Calculated properties

compound; space group; theory; remark; net moment [μB per atom]
Cu2 Mg3 O5; No. 5; r2SCAN+U; -; 0.00
Ac1 Ni1 O2; No. 123; r²SCAN; -; 0.00
Nb1 O5 Ru1; No. 5; r2SCAN+rVV10; -; 0.00
Cr1 Mo2 V1; No. 164; r²SCAN; -; 0.07
Ag6 Ba1 F24 K4; No. 1; r²SCAN; -; 0.00
TlYNbO2; P-3m1; r²SCAN; the magnetic order is undecided; 0.10
Ag2 As4 Si1 Zn3; No. 164; r2SCAN+rVV10; -; 0.00
Ca1 O1 Pb3 Se3; No. 123; r2SCAN+rVV10; -; 0.00
Cu4 O4 Sn1; No. 1; r2SCAN+rVV10; the magnetic order is undecided; 0.00
S1 Sb2 Se3 Sn1; No. 11; r2SCAN+rVV10; -; 0.00
Ca3 Ir1 O5; No. 62; r²SCAN; -; 0.00
delafossite silver aluminum oxide; No. 166; r²SCAN; -; 0.00
Cu3GaO3; P63/mmc; r²SCAN; -; 0.00
Co2 Sn5; No. 15; r²SCAN; -; 0.00
Co3 Fe2 In1; No. 164; r²SCAN; -; 1.70
SrCoSc2S6; C2/m; r²SCAN; -; 0.00
O2 Sn3; No. 166; r2SCAN+rVV10; -; 0.00
molybdenum monocarbide; No. 38; r²SCAN; -; 0.00
Mo1 O7 Zr2; No. 14; r2SCAN+rVV10; -; 0.00
Co1 Mo1 Ni1 S4; No. 115; r2SCAN+rVV10; -; 0.01
Co1 Mg1 S2; No. 11; r2SCAN+rVV10; -; 0.00
Ga1 Hf1 N2; No. 166; r²SCAN; -; 0.00
LaSbTe3; P2/m; r2SCAN+rVV10; -; 0.00
F6 O1 Si1 Ti1; No. 2; r2SCAN+rVV10; -; 0.00